[HSE06] HfGeN2O in Cc: electron effective mass = 0.58 m₀